* cubic Mg3CdS4 (#215): rSCAN heat of formation -1.46 eV per atom
* Ti6C (P-31m): LDA (remark: doubtful: it includes the strain energy of another functional's geometry) heat of formation -0.20 eV per atom
* Sr6CuN (C2/m): r²SCAN heat of formation -0.20 eV per atom
* Be2Si2PAs3 (C2): r2SCAN-L heat of formation -0.30 eV per atom
* NbMoPtAl5 (Pmm2): rMS-RPBEl heat of formation -0.49 eV per atom
* WPt2Cu (Pmmm): PBEsol heat of formation -0.21 eV per atom
* tetragonal Hf3ScTa4Ga4 (#107): WC (remark: doubtful: it includes the strain energy of another functional's geometry) heat of formation -0.34 eV per atom
* tetragonal Hf2WIn (#123): r²SCAN heat of formation -0.18 eV per atom
* tetragonal Ir4Ga3Al (#123): PET-OMat-S (machine-learned potential) heat of formation -0.52 eV per atom
* NbSe2Br2 (P-1): rVV10 heat of formation -0.90 eV per atom
* orthorhombic Ti2Nb2C3N (#65): PET-MAD-S 1.6 (machine-learned potential) heat of formation -1.07 eV per atom
* hexagonal Sc2O (#186): MACE-MPA-0 (machine-learned potential) heat of formation -2.04 eV per atom